{"formula": "Br1 Cl2 H1 Li4", "sg": "P2/m", "xc": "r²SCAN", "effective mass of electrons [m₀]": 0.46}
{"formula": "Ge1 Mo4 Sc4 Sn3", "sg": "I4mm", "xc": "HSE12s+SOC", "mean atomic volume [Å3/atom]": 19.4}
{"formula": "CrTaF6", "sg": "Fm-3m", "xc": "PBEsol+DMFT", "maximum long-time d-shell magnetic moment in the paramagnetic phase [μ_B]": 4.904, "largest instantaneous d-shell magnetic moment [μ_B]": 4.914}
{"formula": "ordered MgSe0.5Te0.5", "sg": "R-3m", "case": "uniaxial [1-100] strain of +1%", "xc": "GGA-PBEsol", "remark": "without LO-TO splitting", "highest Γ-point phonon frequency [cm-1]": 301}
{"formula": "Hf1 Ru1 Zn1 Zr1", "sg": "I4/mmm", "case": "at the lattice parameters of HfNbRuZn", "xc": "r2SCAN+SOC", "density of states N(E) averaged over approximately EF ± 0.2 eV [states/eV per atom]": 0.287}
{"formula": "Cd1 Mg5 S2 Se4", "sg": "P1", "xc": "r²SCAN", "mean atomic volume [Å3/atom]": 25.4}
{"formula": "Sn3S2Se4", "sg": "P-3m1", "xc": "HSE06+D3", "remark": "without LO-TO splitting", "highest Γ-point phonon frequency [cm-1]": 335}
{"formula": "Al1 Ga1 In1 N3", "sg": "P3m1", "case": "uniaxial [0001] strain of -1%", "xc": "HSE", "calculated band gap Eg [eV]": 2.02}